Computed values

hexagonal AlLaSiO (No. 186) (at 7.5 GPa) was studied in DFT-PBEsol, where its mean atomic volume equals 18.0 Å³/atom.

Within PET-OMat-S (machine-learned potential), rhombohedral Be3Zn4S6Se (No. 160) (remark: without LO-TO splitting) is found to have a highest-frequency Γ mode without LO–TO splitting of 600 cm⁻¹.

Within DFT-r2SCAN, CaCd (Pnma) is found to have a cell length a of 7.692 Å, a lattice constant b of 4.892 Å, a c-axis length of 6.343 Å, a ρ_calc of 4.244 g/cc, an average distance from each atom to its closest neighbor of 3.131 Å and a shortest interatomic distance involving Cd of 3.014 Å.

trigonal PtVS3Se (No. 156) (spins antiparallel between neighbouring (0001) planes) was studied in HSE06+D3(BJ), where its maximum atom-resolved spin moment equals 1.561 Bohr magnetons.

hexagonal Ag3Ir2Sc3 (No. 189) was studied in DFT-HSE06, where its bulk elastic modulus equals 109 GPa.

cubic Au3La3Sb4 (No. 220) was studied in LMBJ, where its harmonic mean of the directional hole effective masses equals 0.643 m0.

Within HSE03, Co6HfZrTiSi6 (Fmm2) is found to have a density of states within about 0.4 eV of the Fermi energy of 0.339 states/eV per atom.

tetragonal AgPdV2 (No. 123) was studied in PET-OMat-S (machine-learned potential) (remark: without LO-TO splitting), where its highest-frequency Γ mode without LO–TO splitting equals 228 cm⁻¹.

Within PET-OMat-S (machine-learned potential), trigonal MoHfCN (No. 156) is found to have a bulk elastic modulus of 270 GPa.

cubic Hf4BC3 (No. 221) (uniaxial strain ∥ [111]: +1.6%) was studied in DFT-PBEsol, where its mean atomic volume equals 12.7 Å³/atom.

Within DFT-PBEsol, rhombohedral W2V5 (No. 166) is found to have a density of states within about 0.2 eV of the Fermi energy of 1.233 states/eV per atom, a shear modulus (VRH average) of 57.27 GPa, an E_Hill of 158.6 GPa, a C11 of 304.2 GPa, a C12 of 182.9 GPa and a C13 of 197.8 GPa.

Within DFT-r2SCAN, rhombohedral NiCa4Se6 (No. 167) is found to have a mean atomic volume of 24.3 Å³/atom.